Within DFT (r2SCAN), the (0001) face of AlSi2Y (space group P-3m1, trigonal) is found to have a barrier to splitting gaseous H2 in r2SCAN of 0.99 eV, a transition-state energy for splitting H2 in r2SCAN of 0.99 eV and an energy of H2's fragments side by side in r2SCAN of 0.31 eV. The (0001) face of B2Lu3Ni7 (space group P63/mmc, hexagonal) was studied in the study of a molecule's splitting in DFT (r2SCAN, on a path from the gas that only a learned potential relaxed) (remark: on (0001)), where its barrier to splitting gaseous H2 in r2SCAN equals 0.00 eV.